Calculated properties

When the (11-20) surface of Ti3Pt2NiGe3 [P3m1] (6.2 Å film) is calculated with PET-OMat-S (machine-learned potential), the surface energy per unit area is 1.85 J m-2.